Calculated properties

At the PBE level, Al$_{2}$Ga$_{2}$N$_{3}$Sb (P3m1) shows a theoretical density of 4.802 g/cm³, a mean nearest-neighbour (NN) spacing of 2.040 angstrom, an a of 3.153 angstrom, a unit cell dimension c of 14.35 angstrom and an average distance from the Sb site to its 4 nearest neighbors of 3.059 angstrom.
According to PBEsol, GaIn2Sb3 (Cc) has a theoretical density of 5.659 g/cm³, a mean nearest-neighbour (NN) spacing of 2.708 angstrom, an a of 7.812 angstrom, a unit cell dimension b of 13.56 angstrom, a unit cell dimension c of 7.805 angstrom and a β angle of the conventional unit cell of 109.3 deg.
According to r2SCAN, SnSiGe2O8 (C2/c) has a theoretical density of 6.060 g/cm³, a mean nearest-neighbour (NN) spacing of 1.841 angstrom, an a of 12.44 angstrom, a unit cell dimension b of 5.845 angstrom, a unit cell dimension c of 8.859 angstrom and a β angle of the conventional unit cell of 134.4 deg.
At the PBEsol level, GaScO$_{3}$ (R3c) shows a theoretical density of 5.088 g/cm³, a mean nearest-neighbour (NN) spacing of 1.960 angstrom, an a of 5.172 angstrom, a unit cell dimension c of 13.75 angstrom and an average distance from the Ga site to its 6 nearest neighbors of 2.022 angstrom.
At the LDA level, AlO (aluminum monoxide) (F$\bar{4}$3m) shows a theoretical density of 3.244 g/cm³, a mean nearest-neighbour (NN) spacing of 1.926 angstrom, an a of 4.448 angstrom and an average distance from the Al site to its 4 nearest neighbors of 1.926 angstrom.
According to PBEsol, Mn3Ni2Si (Fd-3m) (+0.5% biaxial strain in the (001) plane) has a theoretical density of 7.051 g/cm³, a mean nearest-neighbour (NN) spacing of 2.374 angstrom, a shortest Si–neighbor distance in the first coordination shell of 2.294 angstrom, a maximum distance from Si to its first-shell neighbors of 2.304 angstrom and a perpendicular strain ε$_{⊥}$ along the (001) normal of -0.361 %.
At the LDA level, Fe (iron) (Fm$\bar{3}$m) shows a theoretical density of 9.635 g/cm³, a mean nearest-neighbour (NN) spacing of 2.388 angstrom, an a of 3.377 angstrom and a d$_{min}$(Fe–any atom) of 2.388 angstrom. Experimentally, Fe (cubic) has a density of 7.86 g/cm³ (293 K).
According to PBEsol, CsCl-type HgMn (Pm-3m) (+1% uniaxial strain along [001]) has a theoretical density of 12.55 g/cm³, a mean nearest-neighbour (NN) spacing of 2.800 angstrom, a shortest Mn–neighbor distance in the first coordination shell of 2.800 angstrom, a maximum distance from Mn to its first-shell neighbors of 2.800 angstrom and an avg. transverse strain ε$_{T}$ of -0.502 %.
At the PBEsol level, Zn$_{2}$AuV (P4/mmm) shows a theoretical density of 10.94 g/cm³, a mean nearest-neighbour (NN) spacing of 2.690 angstrom, an a of 2.733 angstrom, a unit cell dimension c of 7.695 angstrom and an average distance from the V site to its 12 nearest neighbors of 2.695 angstrom.
At the PBEsol level, AlCoMnNb (F$\bar{4}$3m) (-1.5% biaxial strain in the (001) plane) shows a theoretical density of 7.745 g/cm³, a mean nearest-neighbour (NN) spacing of 2.535 angstrom, a shortest Co–neighbor distance in the first coordination shell of 2.535 angstrom, a maximum distance from Co to its first-shell neighbors of 2.535 angstrom and a perpendicular strain ε$_{⊥}$ along the (001) normal of 1.217 %.
At the PBEsol level, K2Na3I5 (I4/mmm) shows a theoretical density of 3.493 g/cm³, a mean nearest-neighbour (NN) spacing of 3.207 angstrom, an a of 4.745 angstrom, a unit cell dimension c of 33.02 angstrom and an average distance from the I site to its 6 nearest neighbors of 3.338 angstrom.
According to PBEsol, TiO$_{2}$ (titanium dioxide) (P3$_{2}$21) has a theoretical density of 2.244 g/cm³, a mean nearest-neighbour (NN) spacing of 1.808 angstrom, an a of 5.713 angstrom, a unit cell dimension c of 6.274 angstrom and a d$_{min}$(Ti–any atom) of 1.808 angstrom. In experiments on TiO2 (rutile, P42/mnm), the density is 4.23 g/cm³.